Simulation summary

When L10 FeNi (P4/mmm, #123) (biaxially strained by -1% in the (001) plane) is calculated with EAM (force field), the lowest zone-centre optic mode frequency (negative when imaginary) is 365.9 cm^-1.

When Ge2PbSn (Pmm2, #25) (biaxially strained by -1.6% in the (100) plane) is calculated with PET-OMAD-S (machine-learned potential), the lowest zone-centre optic mode frequency (negative when imaginary) is 32.01 cm^-1.

We ran DFT (PBE) on CsCl-type LaMg (biaxially strained by -3% in the (001) plane) and found that its lowest zone-centre optic mode frequency (negative when imaginary) is 198.3 cm^-1.

We ran MACE-MPA-0 (machine-learned potential) on Ge3Se2SnTe2 (C2/m, #12) and found that its lowest zone-centre optic mode frequency (negative when imaginary) is -67.90 cm^-1.

We ran DFT (PBE) on YLuO3 (P3m1) and found that its lowest zone-centre optic mode frequency (negative when imaginary) is 116.6 cm^-1 and its average electronic part of the relative permittivity is 4.360.

When Co2RuSi8Ti (Pmm2, #25) is calculated with MACE-MPA-0 (machine-learned potential), the lowest zone-centre optic mode frequency (negative when imaginary) is 81.88 cm^-1.

We ran DFT (PBEsol) on Au2In (I4/mmm, #139) and found that its lowest zone-centre optic mode frequency (negative when imaginary) is 84.01 cm^-1.

We ran SevenNet-0 (machine-learned potential) on C2HfSi (P63mc, #186) and found that its lowest zone-centre optic mode frequency (negative when imaginary) is 53.33 cm^-1.

We ran DFT (r2SCAN) on K4CdP2 (R-3m) and found that its lowest zone-centre optic mode frequency (negative when imaginary) is 52.24 cm^-1.

We ran MACE-MPA-0 (machine-learned potential) on Co3Ir3MoTa (Pm, #6) and found that its lowest zone-centre optic mode frequency (negative when imaginary) is 87.35 cm^-1.

When NiAs-type NiBi (P63/mmc) is calculated with DFT (LDA), the lowest zone-centre optic mode frequency (negative when imaginary) is 97.52 cm^-1.

When BaCaO6Sn2 (Pm, #6) is calculated with MACE-MPA-0 (machine-learned potential), the lowest zone-centre optic mode frequency (negative when imaginary) is -75.05 cm^-1.